wurtzite AlN (P63mc), Sc on Al's site next to a vacancy of Al, charge -3 / r²SCAN (remark: such values missed their lab check) / N 1s binding energy shift relative to defect-free bulk in the initial-state approximation (single atom 1.7 Å from the defect centre): -2.64 eV / N 1s binding energy shift relative to defect-free bulk in the initial-state approximation (single atom 1.9 Å from the defect centre): -2.25 eV / initial-state chemical shift of the N 1s binding energy with respect to the defect-free host, averaged over 2 atoms located 2.7 Å from the center of the defect: -1.67 eV / initial-state chemical shift of the N 1s binding energy with respect to the defect-free host, averaged over 2 atoms located 3.1 Å from the center of the defect: -2.89 eV / N 1s binding energy shift relative to defect-free bulk in the initial-state approximation (single atom 3.5 Å from the defect centre): -1.60 eV / N 1s binding energy shift relative to defect-free bulk in the initial-state approximation (single atom 4.2 Å from the defect centre): -1.27 eV